Calculated properties

compound & symmetry & system & theory & remark & midgap formation energy [eV] & energetically most favorable charge state, Fermi level halfway between VBM and CBM [e] \\
\hline
WO3 & P21/c & Ru on W's site, with the pure elements as reservoirs & r2SCAN with HSE06 band edges & not checked against measurements & 6.75 & 0.00 \\